Simulation summary

With ωB97M-V//PBE0-D3(BJ), we obtain for the gas-phase reaction InMe2Cl + NH3 → InMe2(NH2) + HCl (remark: not checked against measurements) a reaction enthalpy at 298 K of 117.6 kJ/mol, a Gibbs energy of reaction at 298 K and 1 bar of 116 kJ/mol, a Gibbs energy of reaction at 500 K and 1 bar of 115 kJ/mol and a Gibbs energy of reaction at 700 K and 1 bar of 114 kJ/mol.

Calculations on the gas-phase reaction ZnCl2 → ZnCl + Cl with ωB97M-V//PBE0-D3(BJ) yield a reaction enthalpy at 298 K of 430.9 kJ/mol.

Calculations on the gas-phase reaction Ir(Me-amd)(CO)2 → Ir(CO)2 + Me-amd (Me-amd: N,N'-dimethylacetamidinate) with rev-vdW-DF2//PBE0-D3(BJ) (remark: not checked against measurements; spin-orbit coupling is treated only roughly) yield a reaction enthalpy at 298 K of 419.8 kJ/mol.

Calculations on the gas-phase reaction AlCl2(NEt2) → AlHCl2 + EtN=CHMe with ωB97M(2)//PBE0-D3(BJ) (remark: not checked against measurements) yield a reaction enthalpy at 298 K of 162.3 kJ/mol.